Task: estimate the r²SCAN+rVV10//rev-vdW-DF2 result for Ir(C2H4)2(acac) adsorbed on Ir(211) precovered with 4.4 Al per nm² (1.82 nm² cell, acac: acetylacetonate) (remark: the same calculation in rev-vdW-DF2 missed its lab check on clean surfaces; an adsorbed state may be short-lived).
Answer: surface binding energy of the adsorbate, Eb (negative if bound) -4.26 eV

Q: What does r²SCAN with half a core hole give for an O atom (neighbours In at 2.10 Å (which has 4 O), In at 2.17 Å (4 O), In at 2.18 Å (6 O), In at 2.25 Å (7 O); 2.7 Å from the defect) at an O vacancy (charge 0; the missing O was bonded to 4 In; nearest metals In at 1.7 Å, In at 2.2 Å, In at 2.4 Å, In at 2.8 Å and In at 3.3 Å) in amorphous In-Ga oxide (In:Ga = 3:1) (remark: such values missed their lab check; a learned potential made the glass; it may ionize in a larger cell)?
A: The O K-edge XAS onset shift vs. the same atom in the defect-free structure is -0.87 eV and the defect-induced shift of the same atom's O K-edge absorption centroid is -0.30 eV.